Task: estimate the r²SCAN result for Al3 N5 Sr3 (No. 2).
Answer: mean net atomic charge of Sr from Bader analysis 1.46 e, mean net atomic charge of Al from Bader analysis 2.45 e and mean net atomic charge of N from Bader analysis -2.34 e

Task: estimate the r²SCAN result for Al1 Gd2 Ni2 (No. 71).
Answer: mean net atomic charge of Gd from Bader analysis 1.28 e, mean net atomic charge of Ni from Bader analysis -1.47 e and mean net atomic charge of Al from Bader analysis 0.39 e

Q: What does r²SCAN give for Ga2 Pd4 Y1 (No. 136)?
A: The mean net atomic charge of Y from Bader analysis is 1.81 e, the mean net atomic charge of Pd from Bader analysis is -0.58 e and the mean net atomic charge of Ga from Bader analysis is 0.26 e.

Q: What does r2SCAN+rVV10 give for Na3 Np1 Pa2 Se6 (No. 12)?
A: The mean net atomic charge of Na from Bader analysis is 0.86 e, the mean net atomic charge of Pa from Bader analysis is 1.77 e, the mean net atomic charge of Np from Bader analysis is 1.75 e and the mean net atomic charge of Se from Bader analysis is -1.31 e.

Task: estimate the r²SCAN result for Ba3Ni3Ga8 (Immm).
Answer: mean net atomic charge of Ba from Bader analysis 1.17 e, mean net atomic charge of Ni from Bader analysis -0.46 e and mean net atomic charge of Ga from Bader analysis -0.26 e

Task: estimate the r²SCAN result for Hf1 Mg2 Sc5 (No. 139).
Answer: mean net atomic charge of Sc from Bader analysis 0.90 e, mean net atomic charge of Mg from Bader analysis -0.62 e and mean net atomic charge of Hf from Bader analysis -3.25 e

Task: estimate the r2SCAN+U result for Fe2 O4 Sr1 (No. 14).
Answer: mean net atomic charge of Sr from Bader analysis 1.66 e, mean net atomic charge of Fe from Bader analysis 1.78 e and mean net atomic charge of O from Bader analysis -1.30 e

Q: What does r²SCAN give for La2Rh3Sn5 (Cmc21)?
A: The mean net atomic charge of La from Bader analysis is 1.43 e, the mean net atomic charge of Rh from Bader analysis is -1.08 e and the mean net atomic charge of Sn from Bader analysis is 0.07 e.

Task: estimate the r2SCAN+rVV10 result for Bi2 In6 Rh1 (No. 189).
Answer: mean net atomic charge of Rh from Bader analysis -1.00 e, mean net atomic charge of In from Bader analysis 0.29 e and mean net atomic charge of Bi from Bader analysis -0.37 e

Task: estimate the r²SCAN result for Al1 Fe2 Zr1 (No. 225).
Answer: mean net atomic charge of Fe from Bader analysis -1.01 e, mean net atomic charge of Zr from Bader analysis 1.23 e and mean net atomic charge of Al from Bader analysis 0.78 e

Q: What does r2SCAN+U give for F1 Fe1 O1 (No. 14)?
A: The mean net atomic charge of Fe from Bader analysis is 1.98 e, the mean net atomic charge of O from Bader analysis is -1.19 e and the mean net atomic charge of F from Bader analysis is -0.79 e.

Q: What does r2SCAN+rVV10 give for P3 Sc1 Sr3 (No. 14)?
A: The mean net atomic charge of Sr from Bader analysis is 1.43 e, the mean net atomic charge of Sc from Bader analysis is 1.60 e and the mean net atomic charge of P from Bader analysis is -1.97 e.

Task: estimate the r²SCAN result for Al2 Sc5 Zr1 (No. 55).
Answer: mean net atomic charge of Sc from Bader analysis 1.00 e, mean net atomic charge of Zr from Bader analysis -0.78 e and mean net atomic charge of Al from Bader analysis -2.11 e

Task: estimate the r²SCAN result for Pt1 Si3 V12 (No. 47).
Answer: mean net atomic charge of V from Bader analysis 0.56 e, mean net atomic charge of Pt from Bader analysis -2.31 e and mean net atomic charge of Si from Bader analysis -1.48 e

Task: estimate the r²SCAN result for HfRhCuZn (I-4m2).
Answer: mean net atomic charge of Hf from Bader analysis 1.60 e, mean net atomic charge of Rh from Bader analysis -1.17 e, mean net atomic charge of Cu from Bader analysis -0.39 e and mean net atomic charge of Zn from Bader analysis -0.05 e

Task: estimate the r²SCAN result for C1 Fe2 Nb4 (No. 227).
Answer: mean net atomic charge of Nb from Bader analysis 0.83 e, mean net atomic charge of Fe from Bader analysis -0.69 e and mean net atomic charge of C from Bader analysis -1.95 e